diamond-cubic germanium, Se_{Ge} center, neutral | r2SCAN + T-matrix and Boltzmann transport (remark: this method missed its lab check; rough, as its electronic state depends on the k-points; sensitive to a small gap between the defect's levels) | lattice thermal conductivity at 300 K (1e17 defects/cm³): 60.3 W/(m K) | lattice thermal conductivity at 300 K (1e18 defects/cm³): 59.7 W/(m K) | lattice thermal conductivity at 300 K (1e19 defects/cm³): 54.5 W/(m K) | lattice thermal conductivity at 300 K (1e20 defects/cm³): 35.5 W/(m K) | lattice thermal conductivity at 300 K (1e21 defects/cm³): 13.5 W/(m K)